Calculations on an In atom (bonded to 6 O; 3.52 Å from the defect) at interstitial H (charge +1; as a hydroxyl; nearest metals Zn at 2.4 Å, In at 2.6 Å, Zn at 2.8 Å, Ga at 3.2 Å and Ga at 3.4 Å) in amorphous indium gallium zinc oxide with an atomic ratio of In:Ga:Zn = 3:2:1 with LAK on r2SCAN geometries (remark: such values missed their lab check, which had only other elements; a learned potential made the glass) yield a C_Q(¹¹⁵In) of 176 MHz.
With r2SCAN with semicore states, we obtain for an In atom (bonded to 6 O at 2.08 to 2.37 Å) in amorphous indium gallium zinc oxide with an atomic ratio of In:Ga:Zn = 1:2:1 (defect-free, melt-quenched sample 8) (remark: such values missed their lab check, which had only other elements; a learned potential made the glass) a C_Q(¹¹⁵In) of 210 MHz.
Calculations on an In atom (bonded to 5 O; 3.19 Å from the defect) at an O vacancy (charge +2; the missing O was bonded to 2 In and 1 Zn; nearest metals Zn at 2.3 Å, In at 2.3 Å, In at 2.8 Å, In at 3.1 Å and In at 3.2 Å) in amorphous In-Ga-Zn oxide (In:Ga:Zn = 2:1:3) with LAK on r2SCAN geometries (remark: such values missed their lab check, which had only other elements; a learned potential made the glass) yield a C_Q(¹¹⁵In) of -246 MHz.
Calculations on an In atom (bonded to 6 O; 3.53 Å from the defect) at an O vacancy (charge 0; the missing O was bonded to 3 Ga; nearest metals Ga at 1.4 Å, Ga at 1.8 Å, Ga at 2.2 Å, Ga at 3.4 Å and Ga at 3.4 Å) in amorphous oxide of In and Ga in the atomic ratio 1:5 with HSE06 on r2SCAN geometries (remark: such values missed their lab check, which had only other elements; a learned potential made the glass) yield a C_Q(¹¹⁵In) of 250 MHz.
Calculations on an In atom (bonded to 5 O at 2.03 to 2.23 Å) in amorphous In-Zn oxide (In:Zn = 2:1) (defect-free, quenched sample 5) with LAK on r2SCAN geometries (remark: such values missed their lab check, which had only other elements; a learned potential made the glass) yield a C_Q(¹¹⁵In) of -224 MHz.
With LAK on r2SCAN geometries, we obtain for an In atom (bonded to 6 O; to 5 O without the defect; 3.09 Å from the defect) at interstitial H (charge -1; as H on metal; nearest metals Ga at 1.7 Å, In at 1.8 Å, Ga at 2.7 Å, In at 3.1 Å and Ga at 3.3 Å) in amorphous In-Ga oxide (In:Ga = 1:1) (remark: such values missed their lab check, which had only other elements; a learned potential made the glass; usually not the lowest form at this charge; includes a lasting rearrangement of the glass) a C_Q(¹¹⁵In) of -138 MHz.
Calculations on an In atom (bonded to 6 O; 3.94 Å from the defect) at an O vacancy holding two H (charge +2; as one H on metal and a hydroxyl; the missing O was bonded to 2 In and 2 Ga; nearest metals Ga at 1.9 Å, In at 2.2 Å, In at 2.3 Å, Ga at 3.3 Å and Ga at 3.5 Å) in amorphous oxide of In and Ga in the atomic ratio 2:1 with HSE06 on r2SCAN geometries (remark: such values missed their lab check, which had only other elements; a learned potential made the glass) yield a C_Q(¹¹⁵In) of 317 MHz.
With HSE06 on r2SCAN geometries, we obtain for an In atom (bonded to 5 O; 2.57 Å from the defect) at interstitial H (charge +1; as a hydroxyl; nearest metals In at 2.6 Å, In at 2.7 Å, In at 2.8 Å, Zn at 3.0 Å and In at 3.1 Å) in amorphous oxide of In and Zn in the atomic ratio 1:1 (remark: such values missed their lab check, which had only other elements; a learned potential made the glass) a C_Q(¹¹⁵In) of 325 MHz.
With HSE06 on r2SCAN geometries, we obtain for an In atom (bonded to 6 O; 2.90 Å from the defect) at interstitial H (charge +1; as a hydroxyl; nearest metals In at 2.7 Å, In at 2.7 Å, In at 2.9 Å, Zn at 3.1 Å and In at 3.1 Å) in amorphous indium gallium zinc oxide with an atomic ratio of In:Ga:Zn = 10:1:1 (remark: such values missed their lab check, which had only other elements; a learned potential made the glass; the sign means little, as η is near 1) a C_Q(¹¹⁵In) of 188 MHz.
With r2SCAN with semicore states, we obtain for an In atom (bonded to 6 O at 2.11 to 2.32 Å) in In2O3 in the amorphous state (defect-free, melt-quenched sample 7) (remark: such values missed their lab check, which had only other elements; a learned potential made the glass; the sign means little, as η is near 1) a C_Q(¹¹⁵In) of -214 MHz.
Calculations on an In atom (bonded to 6 O; to 4 O without the defect; 2.59 Å from the defect) at interstitial H (charge +1; as a hydroxyl; nearest metals Zn at 2.3 Å, Zn at 2.5 Å, In at 2.6 Å, In at 2.9 Å and Zn at 2.9 Å) in amorphous oxide of In and Zn in the atomic ratio 1:3 with LAK on r2SCAN geometries (remark: such values missed their lab check, which had only other elements; a learned potential made the glass; includes a lasting rearrangement of the glass) yield a C_Q(¹¹⁵In) of -236 MHz.
With r²SCAN, we obtain for an In atom (bonded to 5 O; to 6 O without the defect; 2.65 Å from the defect) at an O vacancy (charge 0; the missing O was bonded to 4 In; nearest metals In at 2.0 Å, In at 2.1 Å, In at 2.2 Å, In at 2.6 Å and Ga at 3.5 Å) in amorphous In-Ga-Zn oxide (In:Ga:Zn = 3:1:2) (remark: such values missed their lab check, which had only other elements; a learned potential made the glass; includes a lasting rearrangement of the glass) a C_Q(¹¹⁵In) of 233 MHz and an asymmetry parameter η of the electric field gradient tensor of 0.24.
With LAK on r2SCAN geometries, we obtain for an In atom (bonded to 5 O at 2.05 to 2.41 Å) in amorphous indium gallium zinc oxide with an atomic ratio of In:Ga:Zn = 2:3:1 (defect-free, melt-quenched sample 4) (remark: such values missed their lab check, which had only other elements; a learned potential made the glass; the sign means little, as η is near 1) a C_Q(¹¹⁵In) of -258 MHz.
Calculations on an In atom (bonded to 5 O at 2.05 to 2.39 Å) in amorphous indium gallium zinc oxide with an atomic ratio of In:Ga:Zn = 1:4:1 (defect-free, melt-quenched sample 8) with r2SCAN with semicore states (remark: such values missed their lab check, which had only other elements; a learned potential made the glass) yield a C_Q(¹¹⁵In) of -205 MHz.
With LAK on r2SCAN geometries, we obtain for an In atom (bonded to 5 O; 3.05 Å from the defect) at interstitial H (charge -1; as H on metal; nearest metals Zn at 1.9 Å, In at 1.9 Å, In at 2.1 Å, In at 3.1 Å and In at 3.2 Å) in amorphous indium gallium zinc oxide with an atomic ratio of In:Ga:Zn = 3:1:1 (remark: such values missed their lab check, which had only other elements; a learned potential made the glass; usually not the lowest form at this charge; includes a lasting rearrangement of the glass) a C_Q(¹¹⁵In) of -270 MHz.
With HSE06 on r2SCAN geometries, we obtain for an In atom (bonded to 5 O; to 6 O without the defect; 2.42 Å from the defect) at an O vacancy with one H 2.4 Å away (charge -1; as H on metal; the missing O was bonded to 2 In and 2 Zn; the metals nearest to the vacant site are In at 1.8 Å, Zn at 2.2 Å, In at 2.4 Å, Zn at 2.4 Å and Zn at 3.5 Å) in amorphous In-Zn oxide (In:Zn = 1:2) (remark: such values missed their lab check, which had only other elements; a learned potential made the glass; it may ionize in a larger cell; metals trap two of the electrons, and in HSE06 such forms are almost never as stable as charge +1) a C_Q(¹¹⁵In) of 235 MHz.
With HSE06 on r2SCAN geometries, we obtain for an In atom (bonded to 6 O; 3.97 Å from the defect) at an O vacancy (charge +2; the missing O was bonded to 2 Ga and 1 Zn; nearest metals Ga at 2.0 Å, Zn at 2.5 Å, Zn at 3.1 Å, Ga at 3.2 Å and Zn at 3.4 Å) in amorphous In-Ga-Zn oxide (In:Ga:Zn = 1:3:6) (remark: such values missed their lab check, which had only other elements; a learned potential made the glass; includes a lasting rearrangement of the glass) a C_Q(¹¹⁵In) of 164 MHz.
Calculations on an In atom (bonded to 6 O at 2.08 to 2.25 Å) in amorphous oxide of In and Ga in the atomic ratio 3:1 (defect-free, melt-quenched sample 7) with LAK on r2SCAN geometries (remark: such values missed their lab check, which had only other elements; a learned potential made the glass) yield a C_Q(¹¹⁵In) of 141 MHz.
Calculations on an In atom (bonded to 5 O; 3.37 Å from the defect) at interstitial H (charge -1; as H on metal; nearest metals Zn at 1.6 Å, In at 2.1 Å, In at 2.6 Å, In at 3.0 Å and In at 3.4 Å) in amorphous indium gallium zinc oxide with an atomic ratio of In:Ga:Zn = 2:1:2 with r²SCAN (remark: such values missed their lab check, which had only other elements; a learned potential made the glass; usually not the lowest form at this charge) yield a C_Q(¹¹⁵In) of 126 MHz and an asymmetry parameter η of the electric field gradient tensor of 0.76.
Calculations on an In atom (bonded to 6 O at 2.12 to 2.25 Å) in amorphous oxide of In and Ga in the atomic ratio 1:2 (defect-free, melt-quenched sample 4) with r2SCAN with semicore states (remark: such values missed their lab check, which had only other elements; a learned potential made the glass) yield a C_Q(¹¹⁵In) of 124 MHz.
With LAK on r2SCAN geometries, we obtain for an In atom (neighbours O at 2.04, 2.11, 2.31 and 2.39 Å; H at 1.78 Å; nearest metal In at 3.23 Å; 1.78 Å from the defect) at an O vacancy holding one H (charge +1; as H on metal; the missing O was bonded to 3 In; nearest metals In at 2.1 Å, In at 2.3 Å, In at 2.4 Å, Zn at 3.1 Å and In at 3.8 Å) in amorphous oxide of In and Zn in the atomic ratio 5:1 (remark: such values missed their lab check, which had only other elements; a learned potential made the glass; the sign means little, as η is near 1) a C_Q(¹¹⁵In) of 325 MHz and an asymmetry parameter η of the electric field gradient tensor of 0.91.
With r²SCAN, we obtain for an In atom (bonded to 6 O; 3.98 Å from the defect) at an O vacancy holding one H (charge -1; as H on metal; the missing O was bonded to 1 In, 2 Ga and 1 Zn; nearest metals Zn at 1.9 Å, Ga at 1.9 Å, In at 2.5 Å, Ga at 2.9 Å and Ga at 3.1 Å) in InGaZnO4 in the amorphous state (remark: such values missed their lab check, which had only other elements; a learned potential made the glass; it may ionize in a larger cell; metals trap two of the electrons, and in HSE06 such forms are almost never as stable as charge +1; includes a lasting rearrangement of the glass) a C_Q(¹¹⁵In) of 166 MHz and an asymmetry parameter η of the electric field gradient tensor of 0.88.
With LAK on r2SCAN geometries, we obtain for an In atom (bonded to 5 O; 3.12 Å from the defect) at interstitial H (charge +1; as a hydroxyl; nearest metals Zn at 2.4 Å, Ga at 2.5 Å, In at 2.6 Å, In at 2.8 Å and In at 2.9 Å) in amorphous indium gallium zinc oxide with an atomic ratio of In:Ga:Zn = 4:1:1 (remark: such values missed their lab check, which had only other elements; a learned potential made the glass) a C_Q(¹¹⁵In) of 104 MHz.
Calculations on an In atom (with a share of the trapped electrons; neighbours O at 2.12, 2.12, 2.22 and 2.51 Å; nearest metal In at 2.89 Å; 4.39 Å from the defect) at interstitial H (charge -1; as a hydroxyl; nearest metals Zn at 2.6 Å, In at 2.7 Å, In at 3.0 Å, In at 3.1 Å and In at 3.1 Å) in amorphous In-Ga-Zn oxide (In:Ga:Zn = 2:1:1) with HSE06 on r2SCAN geometries (remark: such values missed their lab check, which had only other elements; a learned potential made the glass; metals trap two of the electrons, and in HSE06 such forms are almost never as stable as charge +1; includes a lasting rearrangement of the glass) yield a C_Q(¹¹⁵In) of -263 MHz and an asymmetry parameter η of the electric field gradient tensor of 0.83.